Calculated properties

MoWNb₂S₄Se₄ (Pmm2) by PET-MAD-S 1.6 (machine-learned potential) (remark: doubtful: it includes the strain energy of another functional's geometry) => formation energy referenced to the P6̄m2 phases of MoNbS₂Se₂ and WNbS₂Se₂ 0.093 meV per atom